Simulation summary

Compound & Space group & Method & Bulk modulus K [GPa] \\
\hline
Ta2W4GaB7 & No. 5 & PET-OMAD-S (machine-learned potential) & 275 \\